First-principles data

* hexagonal Ta4Al3 (P6/mmm), vanadium at the Ta position (8-fold site), 1-in-16 replacement: DFT (r2SCAN) a-axis length 5.108 Å, cell length c 5.073 Å, average distance from the dopant site to its 8 nearest neighbors 2.743 Å, change in cell volume per atom -1.045 %
* FeCo2Ga (Fm-3m), Pb substituting for Co, 1 in 16: DFT (r2SCAN) a-axis length 5.785 Å, average distance from the dopant site to its 8 nearest neighbors 2.694 Å, change in cell volume per atom 6.103 %
* cubic VPt3 (Pm-3m), point defect Hf_V, 1-in-8 replacement: DFT (r2SCAN) a-axis length 3.914 Å, average distance from the dopant site to its 12 nearest neighbors 2.795 Å, change in cell volume per atom 1.215 %
* orthorhombic ordered Mg0.2Hg0.8Se (F222), point defect S_Se (site 1 of 3), 1-in-15 replacement: DFT (r2SCAN) a-axis length 6.137 Å, lattice parameter b 6.142 Å, cell length c 30.46 Å, average distance from the dopant site to its 4 nearest neighbors 2.583 Å, change in cell volume per atom -0.838 %
* rhombohedral GeP (R-3m): r2SCAN+D3(BJ) a-axis length 3.621 Å, cell length c 22.92 Å, density 3.965 g cm⁻³, mean nearest-neighbour distance 2.336 Å, avg. interlayer spacing 7.641 Å; vs measured: GeP (tetragonal high-pressure phase (distorted NaCl), quenched, I4mm): density 4.9 g/cm³ (X-ray density)
* tetragonal BaTiO3 (P4mm): hybrid DFT (HSE06) a-axis length 3.951 Å, cell length c 4.132 Å; vs measured: a = 3.992 Å (perovskite)
* tetragonal PaP2 (P4/nmm): DFT (r2SCAN) a-axis length 3.862 Å, cell length c 7.869 Å
* tetragonal Fe6Co3PtNi2 (P4/mmm), point defect Pd_Ni, x_Pd = 12.5%: DFT-PBEsol a-axis length 2.655 Å, cell length c 19.55 Å, average distance from the dopant site to its 12 nearest neighbors 2.591 Å, change in cell volume per atom 0.859 %
* RhPtSi (F-43m), Al substituting for Pt, 1 in 8: DFT (r2SCAN) a-axis length 5.625 Å, average distance from the dopant site to its 4 nearest neighbors 2.532 Å, change in cell volume per atom 0.256 %
* HfPd3Ga2 (P-3m1), Li substituting for Pd (next to 7 Ga, 1 Hf and 6 Pd), 1 in 18: DFT (r2SCAN) a-axis length 4.425 Å, cell length c 11.16 Å, average distance from the dopant site to its 14 nearest neighbors 2.878 Å, change in cell volume per atom 0.336 %
* orthorhombic Cu2ZnGeSe4 (Fmm2): DFT (r2SCAN) a-axis length 7.889 Å, lattice parameter b 7.899 Å, cell length c 11.19 Å, density 5.536 g cm⁻³, mean nearest-neighbour distance 2.406 Å, average distance d_avg from Zn to the 4 nearest atoms 2.478 Å; vs measured: Cu2ZnGeSe4 (tetragonal): density 5.52 g/cm³ (calculated from X-ray cell)
* trigonal Ca3YAl8 (P3m1), point defect Sc_Ca (next to 12 Al and 4 Ca), 1-in-9 replacement: DFT (r2SCAN) a-axis length 5.612 Å, cell length c 9.060 Å, average distance from the dopant site to its 16 nearest neighbors 3.277 Å, change in cell volume per atom -1.394 %